The etch step (*N)(*O)2SiF + HF(g) + NH3(g) → (*N)(*O)SiF2 + *OH + NH3(g) (HF breaking the Si-O back bond, with NH3 as the proton's relay) on amorphous Si2N2O surface with 1.7 NH2/nm², 3.4 OH/nm² and 3.4 NH/nm² (at the Si that starts bonded to F at 1.59, O at 1.62, O at 1.62 and N at 1.70 Å, whose 1.62 Å bond breaks, 1.18 nm² cell) was studied in r2SCAN+rVV10 (remark: this method missed its lab check on barriers; a higher saddle may lie on the way; its edge-sharing tetrahedra may be unusually reactive; one patch of a glass that a learned potential made; one site of one small amorphous model; the saddle covers only a later part of the step; the saddle covers only part of the step; the surface is metastable, as it has a lower form), where its reverse barrier from the adsorbed products equals 0.31 eV.